PET-OMat-S (machine-learned potential) run on HfRhPtSi [I-4m2] (remark: without LO-TO splitting) finished: ω_max(Γ) = 262 1/cm
DFT (r2SCAN) run on Ca2AuIn3 [Cm] finished: heat of formation = -0.65 eV atom⁻¹
r²SCAN+D3(BJ) run on IrOI2 [Immm] finished: DOS within ~0.2 eV of E_F = 0.559 states/eV per atom, average v_F = 4.832 10⁵ m/s
evGW@r²SCAN run on Mg4SeTe3 [I-42m], ε_biax = +1.6% in the (001) plane finished: computed VBM–CBM gap = 3.91 eV
SevenNet-l3i5 (machine-learned potential) run on Cs6OTe2 [P-3m1] finished: volume per atom = 43.8 Å3/atom
DFT-LDA run on calcium metaplumbate [R-3], in the unit cell of CaSnO3 finished: mean high-frequency relative permittivity = 4.486, static refractive index n(0) averaged over directions = 2.118, double refraction (n_e − n_o) = -0.121
DFT (PBEsol) run on CuHg2InS4 [Cm] finished: bulk modulus B = 64 GPa
vdW-DF-cx run on HfTi5N6 [P4/mmm] finished: computed VBM–CBM gap = 0.00 eV
PET-OMat-S (machine-learned potential) run on RuNiAgAl2 [I4mm] (remark: without LO-TO splitting) finished: ω_max(Γ) = 335 1/cm
SevenNet-0 (machine-learned potential) run on Sc3CoIrSn [I4/mmm] finished: heat of formation = -0.73 eV atom⁻¹
N12-SX run on RbPtO6I [P312] finished: computed direct band gap = 3.960 eV
DFT (r2SCAN) run on MgCd3SeTe3 [R3m], shear strain of +1.2% between the [11-20] and [0001] directions finished: strain energy per atom = 0.186 meV per atom, shear stress τ = 0.150 GPa